- CuCoBaP2 (space group I-4m2): SevenNet-l3i5 (machine-learned potential) bulk modulus K 82 GPa
- MoGeSi (space group F222): SevenNet-l3i5 (machine-learned potential) bulk modulus K 170 GPa
- Ga6HfSc (space group P4/mmm): DFT-PBEsol bulk modulus K 95 GPa
- YPd2Si2 (space group I4/mmm): DFT-PBEsol bulk modulus K 145 GPa
- Cu2LaCaAs2 (space group P-3m1): DFT-PBEsol bulk modulus K 81 GPa
- Au3Ru (space group Cmmm): DFT-HSE06 bulk modulus K 187 GPa
- Pt4Mo (space group I4/m): PET-OMat-S (machine-learned potential) bulk modulus K 258 GPa
- Co4Nb3V (space group I4/mmm): PET-OMat-S (machine-learned potential) bulk modulus K 196 GPa
- Ga5P2Sb3 (space group Imm2): DFT-PBEsol bulk modulus K 62 GPa
- HfSeH2 (space group I4mm): PET-OMat-S (machine-learned potential) bulk modulus K 86 GPa
- In5GaAs2Bi4 (space group C2): PET-OMAD-S (machine-learned potential) bulk modulus K 40 GPa
- 4H-carborundum, at p = 5 GPa: DFT-r2SCAN bulk modulus K 247 GPa [measured: SiC (4H, P63mc) at ambient pressure: bulk modulus = 220 GPa (300 K)]